Q: What does GGA-PBEsol give for CaIn2TeS3 (space group C2) (remark: doubtful: the cell and its end members may not have kept one structure)?
A: The energy of mixing from CaIn2Te4 and CaIn2S4 in the I422 structure is 29.29 meV/atom.